First-principles data

Sr<sub>2</sub>TiO<sub>4</sub>(001) grown on cubic CuI(100); r²SCAN+rVV10 with HSE06 band edges; valence offset (film less substrate): -1.73 eV; conduction offset (film less substrate): -0.748 eV
hexagonal MoS<sub>2</sub>(0001) grown on V<sub>2</sub>O<sub>5</sub>(001); r²SCAN+rVV10 with HSE06 band edges; valence offset (film less substrate): 2.53 eV; conduction offset (film less substrate): 1.15 eV